{"compound": "B3 MgTe", "system": "at 3 GPa", "method": "GGA-PBE", "enthalpy relative to the wurtzite structure [meV/atom]": 0.780}